Simulation summary

tetragonal Au1 Cs2 I6 Y1 (P4/mmm, tetragonal)
functional: MACE-MPA-0 (machine-learned potential)
elastic constant C44: 4.00 GPa
Poisson's ratio (Hill average): 0.255
longitudinal speed of sound in a polycrystal: 2.119 km/s
transverse speed of sound in a polycrystal: 1.214 km/s
elastic Debye temperature: 110.9 K

HfZr2TiO8 (I-42m), +1.5% uniaxial strain along [100]
functional: r2SCAN
mean electron mass: 2.90 electron masses